{"compound": "TiRu3Al2", "space_group": "P4/mmm", "method": "r²SCAN+D3(BJ)+SOC", "density of states within about 0.4 eV of the Fermi level [states/eV per atom]": 0.587}
{"compound": "Mg4Rh3Ni", "space_group": "R-3m", "system": "Sn substituting for Mg (next to 3 Ni and 5 Rh), 1 in 16", "method": "AM05", "density of states within about 0.4 eV of the Fermi level [states/eV per atom]": 0.529}